According to DFT (r2SCAN), Tm2Be2O5 (P-1) has a crystal density of 6.73 g/cm³ and a formation energy ΔE_cp relative to the most competing phases of 105 meV per atom.

At the r2SCAN+rVV10 level, InNbO2 (P-6m2, hexagonal) shows a crystal density of 7.41 g/cm³, a cohesive energy E_c of 5.88 eV/atom and a density of states at the Fermi level of 0.227 per eV per atom.

According to DFT (r2SCAN), Al2CS (Pna21, orthorhombic) has a crystal density of 2.67 g/cm³, a formation energy ΔE_cp relative to the most competing phases of -34 meV per atom and a cohesive energy E_c of 5.17 eV/atom.

At the r2SCAN+rVV10 level, Cs3Ga2Mo3Te7 (C2/m, monoclinic) shows a crystal density of 5.48 g/cm³, a formation energy ΔE_cp relative to the most competing phases of 62 meV per atom, a cohesive energy E_c of 3.63 eV/atom and a density of states at the Fermi level of 0.08 per eV per atom.

According to DFT (r2SCAN), Y2MgGeO6 (P21/c, monoclinic) has a crystal density of 5.63 g/cm³, a formation energy ΔE_cp relative to the most competing phases of -5 meV per atom and a cohesive energy E_c of 6.23 eV/atom.

At the DFT (r2SCAN) level, SrPd2Pt3 (P6/mmm, hexagonal) shows a crystal density of 13.24 g/cm³, a formation energy ΔE_cp relative to the most competing phases of -12 meV per atom, a cohesive energy E_c of 5.07 eV/atom and a density of states at the Fermi level of 0.59 per eV per atom.

At the DFT (r2SCAN) level, Zr3AsN3 (P-31m) shows a crystal density of 5.67 g/cm³, a formation energy ΔE_cp relative to the most competing phases of 119 meV per atom, a cohesive energy E_c of 6.46 eV/atom and a density of states at the Fermi level of 0.20 per eV per atom.

In the lab, As2Te3 (C2/m) shows a density of 6 g/cm³ (300 K) and a cohesive energy of 2.64 eV per atom (heats of formation). At the r2SCAN+rVV10 level, monoclinic As2Te3 shows a crystal density of 6.03 g/cm³, a formation energy ΔE_cp relative to the most competing phases of -8 meV per atom and a cohesive energy E_c of 2.72 eV/atom.

At the r2SCAN+rVV10 level, half-Heusler ScRhTe shows a crystal density of 7.48 g/cm³, a formation energy ΔE_cp relative to the most competing phases of -80 meV per atom and a cohesive energy E_c of 5.38 eV/atom.

At the DFT (r2SCAN) level, TiRuO4 (Cmmm) shows a crystal density of 5.59 g/cm³, a formation energy ΔE_cp relative to the most competing phases of 62 meV per atom, a cohesive energy E_c of 5.92 eV/atom and a density of states at the Fermi level of 0.10 per eV per atom.

At the DFT (r2SCAN) level, CaScGaSiO6 (P21/c) shows a crystal density of 3.88 g/cm³, a formation energy ΔE_cp relative to the most competing phases of 15 meV per atom and a cohesive energy E_c of 6.20 eV/atom.

According to DFT (r2SCAN), Zn3Sn(CN2)4 (C2, monoclinic) has a crystal density of 3.59 g/cm³, a formation energy ΔE_cp relative to the most competing phases of 99 meV per atom and a cohesive energy E_c of 4.79 eV/atom.

Experiment gives ScC (Fm-3m) a density of 3.59 g/cm³. According to DFT (r2SCAN), rock-salt ScC (Fm-3m) has a crystal density of 3.69 g/cm³, a formation energy ΔE_cp relative to the most competing phases of 345 meV per atom, a cohesive energy E_c of 6.07 eV/atom and a density of states at the Fermi level of 0.68 per eV per atom.

At the r2SCAN+U+rVV10 level, Co2TeO6 (P-31m) shows a crystal density of 5.81 g/cm³ and a formation energy ΔE_cp relative to the most competing phases of 88 meV per atom.

In experiments on ThTi2O6 (C2/m), the density is 6.08 g/cm³ (β, brannerite, single crystal, from lattice constants, X-ray). At the r2SCAN+rVV10 level, ThTi2O6 (C2/m) shows a crystal density of 6.12 g/cm³, a formation energy ΔE_cp relative to the most competing phases of 10 meV per atom and a cohesive energy E_c of 7.36 eV/atom.

According to DFT (r2SCAN), M'-TmTaO4 has a crystal density of 9.67 g/cm³.

At the DFT (r2SCAN) level, La3BeN3 (P4/mmm) shows a crystal density of 6.54 g/cm³, a formation energy ΔE_cp relative to the most competing phases of 10 meV per atom, a cohesive energy E_c of 5.61 eV/atom and a density of states at the Fermi level of 0.29 per eV per atom.

According to r2SCAN+rVV10, TaReO6 (P4/n, tetragonal) has a crystal density of 7.16 g/cm³, a formation energy ΔE_cp relative to the most competing phases of 13 meV per atom and a cohesive energy E_c of 6.46 eV/atom.

At the DFT (r2SCAN) level, TlLaMo2O8 (I-4, tetragonal) shows a crystal density of 5.97 g/cm³ and a cohesive energy E_c of 5.74 eV/atom.

At the r2SCAN+rVV10 level, Cr2Ge3O12 (P21/c, monoclinic) shows a crystal density of 5.16 g/cm³, a formation energy ΔE_cp relative to the most competing phases of 88 meV per atom and a cohesive energy E_c of 4.89 eV/atom.

At the r2SCAN+rVV10 level, Ba4NiSe3 (I4/mmm, tetragonal) shows a crystal density of 5.02 g/cm³, a formation energy ΔE_cp relative to the most competing phases of 147 meV per atom and a cohesive energy E_c of 4.39 eV/atom.

At the DFT (r2SCAN) level, HfTi4N4 (C2/c, monoclinic) shows a crystal density of 7.11 g/cm³, a formation energy ΔE_cp relative to the most competing phases of 37 meV per atom, a cohesive energy E_c of 6.69 eV/atom and a density of states at the Fermi level of 0.33 per eV per atom.

According to r2SCAN+rVV10, PtCOI2 (C2/c) has a crystal density of 5.59 g/cm³, a formation energy ΔE_cp relative to the most competing phases of 115 meV per atom and a cohesive energy E_c of 4.30 eV/atom.

Measurements on MnSe (Fm-3m) find a density of 5.45 g/cm³. According to DFT (r2SCAN), NiAs-type MnSe (P63/mmc, hexagonal) has a crystal density of 5.63 g/cm³ and a formation energy ΔE_cp relative to the most competing phases of 13 meV per atom.

At the DFT (r2SCAN) level, Ba8Hf6O19 (P4/mmm, tetragonal) shows a crystal density of 7.82 g/cm³, a formation energy ΔE_cp relative to the most competing phases of 38 meV per atom, a cohesive energy E_c of 6.74 eV/atom and a density of states at the Fermi level of 0.03 per eV per atom.

At the r2SCAN+rVV10 level, (H3O)3Cd3(HCl)3I6ClF2 (Cm, monoclinic) shows a crystal density of 3.80 g/cm³ and a cohesive energy E_c of 2.81 eV/atom.

According to DFT (r2SCAN), Cu5S3 (P63/mmc, hexagonal) has a crystal density of 5.20 g/cm³, a formation energy ΔE_cp relative to the most competing phases of 45 meV per atom, a cohesive energy E_c of 3.74 eV/atom and a density of states at the Fermi level of 0.29 per eV per atom.

At the DFT (r2SCAN) level, Hf3Au2N2 (Pmmn, orthorhombic) shows a crystal density of 15.40 g/cm³, a formation energy ΔE_cp relative to the most competing phases of 98 meV per atom, a cohesive energy E_c of 6.33 eV/atom and a density of states at the Fermi level of 0.33 per eV per atom.

According to DFT (r2SCAN), YPd5Tl (Cmmm, orthorhombic) has a crystal density of 11.30 g/cm³, a formation energy ΔE_cp relative to the most competing phases of 20 meV per atom, a cohesive energy E_c of 4.41 eV/atom and a density of states at the Fermi level of 0.25 per eV per atom.

According to hybrid DFT (HSE06), Y7BiCu16O32 (P2) has a crystal density of 6.41 g/cm³.

According to DFT (r2SCAN), Pt4Cu (I4/m) has a crystal density of 19.17 g/cm³, a formation energy ΔE_cp relative to the most competing phases of 32 meV per atom, a cohesive energy E_c of 5.39 eV/atom and a density of states at the Fermi level of 1.30 per eV per atom.

According to DFT (r2SCAN), V4AuC3 (P63/mmc, hexagonal) has a crystal density of 8.52 g/cm³, a cohesive energy E_c of 6.13 eV/atom and a density of states at the Fermi level of 0.561 per eV per atom.